Simulation summary

When triclinic C14H19NO5 (P1) is calculated with r²SCAN+rVV10, the effective mass of electrons is 46.00 m_e.

When rhombohedral B2 Ce1 Cr1 O6 (R-3) is calculated with r²SCAN+U, the effective mass of electrons is 3.60 m_e.

When monoclinic terbium(III) oxide is calculated with DFT-r2SCAN, the effective mass of electrons is 1.20 m_e.

We ran r²SCAN+U on Ni2MnF6 (P-31m) and found that its effective mass of electrons is 4.60 m_e.